First-principles data

H-transfer step from adsorbed CH3C(C)CH2 to the Rh(111) surface, CH3C(C)CH2* → CH3C(C)CH* + H*
functional: rev-vdW-DF2
remark: not checked against measurements
reaction energy (each species adsorbed separately): -0.02 eV

α-cristobalite SiO2(101) with 4.9 Q³ silanols/nm², O atom (in CH3O3S; bonded to S) of the adsorbed product of the step OH* + MeSO3H → O3SMe* + H2O, adsorbed at an areal density of 0.61/nm²
functional: PBEsol ΔSCF on r2SCAN+rVV10 geometries
remark: its lab check passed, but had no case like this; the product may have lower forms
core-level O 1s binding energy (from the vacuum level of the adsorbate-free surface, calibrated to one measured line): 538.24 eV
core-level O 1s binding-energy shift (relative to the substrate's own line): 0.30 eV

Ru2Si (space group Pnma)
functional: r2SCAN + spin-orbit coupling
remark: not checked against measurements
ballistic conductance per area (across the (111) plane): 0.611 ×10¹⁵ S/m²
ballistic conductance per area (mean over all planes): 0.571 ×10¹⁵ S/m²

the gas-phase ligand exchange SnCl4 + SiH2Cl2 → SnHCl3 + SiHCl3
functional: PBE0-D3(BJ)//ωB97X-D3(BJ)
remark: not checked against measurements
activation enthalpy at 298 K (from separated reactants, singlet path): 113.9 kJ/mol

amorphous indium zinc oxide with an atomic In:Zn ratio of 1:1, O atom (bonded to 1 In and 3 Zn; 2.90 Å from the defect) at an O vacancy holding one H (charge +1; as H on metal; the missing O was bonded to 1 In and 3 Zn; nearest metals Zn at 1.9 Å, In at 1.9 Å, Zn at 2.1 Å, Zn at 2.6 Å and Zn at 3.3 Å)
functional: LAK on r2SCAN geometries
remark: such values missed their lab check; a learned potential made the glass; the sign means little, as η is near 1
quadrupole coupling C_Q of ¹⁷O: -2.09 MHz

GaAuZr (space group P-6m2), structure optimized with r2SCAN
functional: r2SCAN + spin-orbit coupling
mean Fermi velocity: 3.97 ×10⁵ m/s

amorphous In-Ga-Zn oxide (In:Ga:Zn = 1:1:2), In atom (bonded to 4 O; 3.83 Å from the defect) at interstitial H (charge -1; as a hydroxyl; nearest metals Zn at 2.3 Å, Zn at 2.4 Å, In at 2.5 Å, Zn at 2.8 Å and Zn at 3.1 Å)
functional: HSE06 on r2SCAN geometries
remark: such values missed their lab check, which had only other elements; a learned potential made the glass; metals trap two of the electrons, and in HSE06 such forms are almost never as stable as charge +1; the sign means little, as η is near 1
quadrupole coupling C_Q of ¹¹⁵In: -344 MHz

amorphous indium gallium zinc oxide with an atomic ratio of In:Ga:Zn = 1:2:1, O atom (neighbours Ga at 1.84 Å (which has 4 O), Ga at 1.89 Å (4 O), In at 2.17 Å (5 O); 2.66 Å from the defect) at an O vacancy (charge 0; the missing O was bonded to 3 Ga; nearest metals Ga at 1.6 Å, Ga at 1.6 Å, Ga at 2.4 Å, Ga at 3.2 Å and Zn at 3.4 Å)
functional: LAK on r2SCAN geometries
remark: such values missed their lab check; a learned potential made the glass
quadrupole coupling C_Q of ¹⁷O: 5.83 MHz
field-gradient asymmetry η: 0.42